Simulation summary

Within RPBE//rev-vdW-DF2, the reaction Ru(chd)(CO)3* → Ru(CO)3* + chd* on Ru(0001) precovered with 3.8 CO per nm² (1.59 nm² cell, chd: 1,3-cyclohexadiene) (remark: only an estimate, as no saddle converged) is found to have an activation energy from the adsorbed reactant of 2.37 eV and an E_TS relative to the gas-phase reactant of 1.56 eV.

Within optB88-vdW//rev-vdW-DF2, the reaction Cu(hfac)(cod)* → Cu(cod)* + hfac* on Al-terminated θ-CuAl2(001) precovered with 1.6 hfac per nm² (1.83 nm² cell, cod: 1,5-cyclooctadiene, hfac: hexafluoroacetylacetonate) (remark: the same calculation in rev-vdW-DF2 missed its lab check on clean surfaces' barriers; the surface itself rearranges; the layer rearranges into a higher form than its reference, and a lower one may exist; an adsorbed state may be short-lived; it may split as it lands; the barrier may be far too high, as the path may not begin at the reactant's lowest pose) is found to have an activation energy from the adsorbed reactant of 1.04 eV.